Calculated properties

crystal, case, method, spin moment inside the atomic spheres of the chlorine at 16.68 fs [Bohr magnetons], spin moment inside the atomic spheres of the chlorine at 39.2 fs [Bohr magnetons], spin moment inside the atomic spheres of the chlorine at 68.08 fs [Bohr magnetons], spin moment inside the atomic spheres of the chlorine at 99.98 fs [Bohr magnetons], spin moment inside the atomic spheres of the chlorine at 129.4 fs [Bohr magnetons], spin moment inside the atomic spheres of the chlorine at 162.96 fs [Bohr magnetons]
(100)-oriented Si slab with a 2×1 reconstruction and every dimer atom singly terminated by Cl, "recoil ejection of Cl from the surface, kick 50° from the outward normal at a random open azimuth to the Cl atom, which has 1 Cl-Si bond to the surface and is outermost, 1.18 nm² cell at 0 K, one trajectory after a recoil of 5.899 eV", r²SCAN molecular dynamics, 0.00, 0.00, 0.53, 0.55, 0.53, 0.47